crystal & space group & system & theory & remark & net spin on the atom (in its Voronoi cell) [electrons] \\
\hline
monoclinic HfO2 & P21/c & Si_Hf-Ti_Hf, charge +1, spin 1/2, about C1 symmetry, nucleus: Ti with 6 O at 1.81 to 2.28 Å, part of the defect, 3.16 Å from the atom with the most spin & PBEsol on HSE06 geometries & a lower, rearranged state exists & 0.001 \\
4H-SiC & P63mc & B_Si-F_C, 4H polytype, charge +1, spin 1/2, on the hexagonal site of Si and the quasi-cubic site of C, about C1 symmetry, nucleus: Si with 4 C at 1.88 to 1.89 Å, 2.89 Å from the atom with the most spin & PBEsol on HSE06 geometries & this charge is never the stable one & 0.022 \\